We ran rev-vdW-DF2 on CH2N* → HCN* + H* on the Al-terminated NiAl(100) surface (remark: the barrier may be too low, as DFT didn't follow the whole path) and found that its C-H bond length in the transition state (breaking bond) is 1.96 Å, its absolute value of the transition-state imaginary frequency, frozen slab is 396 cm-1, its net adsorbate charge at the transition state from Bader analysis is -2.37 e and its zero-point energy contribution to the forward activation barrier is -0.16 eV.
When H interstitial in 3:1:2 (In:W:Zn) amorphous In-W-Zn oxide (charge -1, as a hydroxyl whose O is bonded to Zn at 2.06 Å, In at 2.18 Å, In at 2.34 Å, with the next O 1.74 Å from H) is calculated with DFT (r2SCAN) (remark: a learned potential made the glass; this method's wavenumbers just missed their lab check), the harmonic ν(O-H) is 3147 cm-1, the interatomic distance of the O–H bond is 0.993 Å and the Bader charge on H is 0.61 e.
We ran rev-vdW-DF2 on the reaction AlH(iPr-amd)* → Al(iPr-amd)* + H* on Al/Cu-terminated η2-CuAl(001) (axes b < c < a) (iPr-amd: N,N'-diisopropylacetamidinate) (remark: this method missed its lab check; the barrier may be far too high, as the path may not begin at the reactant's lowest pose) and found that its barrier height from the adsorbed reactant to the transition state is 1.03 eV.
We ran PBEsol on rescaled r2SCAN geometries on a free-standing 0.45 nm thick (100) film of OsAl (Pm-3m) (3 atomic layers, both faces Al-terminated) (remark: the relaxation wasn't fully converged) and found that its density of states at the Fermi level is 0.470 states/(eV atom).
When the surface reaction Mo(C6H6)(CO)3(ads) → Mo(C6H6)(CO)2(ads) + CO(ads) on Mo(110) at an initial CO coverage of 9.1 nm⁻² (1.75 nm² cell) is calculated with harmonic transition-state theory on rev-vdW-DF2 (remark: this method missed its lab check on clean surfaces' barriers; the barrier may be too high, as the path starts above the reactants' lowest state; any barrier to entering the layer is left out; may be too fast, as any rise to the separated fragments isn't counted), the log10(s_r) at 300 °C, with s_r the reactive sticking coefficient without blocking by the layer is 0.0.
When a Zn atom (bonded to 6 O; 3.83 Å from the defect) at an O vacancy with one H 2.4 Å away (charge -1; as H on metal; the missing O was bonded to 3 In and 1 Ga; the metals nearest to the vacant site are Ga at 1.4 Å, In at 1.9 Å, In at 2.1 Å, In at 2.5 Å and Ga at 3.4 Å) in a-InGaZnO4 is calculated with LAK on r2SCAN geometries (remark: such values missed their lab check; a learned potential made the glass; it may ionize in a larger cell; metals trap two of the electrons, and in HSE06 such forms are almost never as stable as charge +1), the ⁶⁷Zn NQCC (C_Q) is 16.8 MHz.
We ran DFT (PBEsol) on diffusion of Sn along the coincidence interface between Ir(111) and Ti-terminated TiN(111) (matched at 16:13 surface cells, rotated by 13.9°, TiN strained by 0.8% and 0.8%) (remark: the same calculation in r2SCAN missed its lab check; an idealized interface; metastable, as the host can rebuild around the defect) and found that its total activation energy for diffusion along [-101] is 3.77 eV, its total activation energy for diffusion along [1-21] is 3.77 eV, its minimum activation energy over directions, referenced to bulk diffusion is -0.44 eV and its minimum Q_gb plus segregation energy, relative to lattice diffusion is -0.82 eV.
We ran PBEsol on HSE06 geometries on a substitutional In impurity at the Hf site in ferroelectric orthorhombic hafnium dioxide (charge 0, spin 1/2, about C1 symmetry, nucleus: In with 7 O at 2.07 to 2.47 Å, part of the defect, 2.47 Å from the atom with the most spin) (remark: a lower, rearranged state exists; the electron may be partly the host's own; the isotropic part lacks core polarization) and found that its indium-115 isotropic HFC constant is -65.7 MHz and its axial hyperfine parameter b for indium-115 (with A∥ = a + 2b) is 2.13 MHz.